Simulation summary

* Ca$_{4}$PBiCl$_{2}$ (P2/m): HSE06 mean distance from Cl to its 6 nearest neighbours 3.188 Å
* KNa$_{2}$TlBrCl$_{3}$ (Pm): HSE06 mean distance from Cl to its 6 nearest neighbours 3.054 Å, mean distance from Br to its 6 nearest neighbours 3.125 Å
* Fr$_{2}$K$_{2}$BrCl$_{3}$ (Pm): r2SCAN mean distance from Cl to its 6 nearest neighbours 3.389 Å, mean distance from Br to its 6 nearest neighbours 3.463 Å